Computed values

The DFT code (rVV10) gives Zn MOF-74 with Ni on 1 of six sites and H on its rings a PH3 binding energy of 89.4 kJ/mol, a CO2 binding energy of 43.4 kJ/mol, a diameter of the largest included sphere (D_i) of 11.5 Å and a restricting pore diameter of 11 Å.
r²SCAN+rVV10 predicts that L12 ThRh3 has a calculated density of 13.16 g/cm^3, a ΔE vs. competing phases of -67 meV/atom, a crystal binding energy relative to isolated atoms of 6.71 eV/atom and a total DOS at the Fermi energy of 0.75 per eV per atom.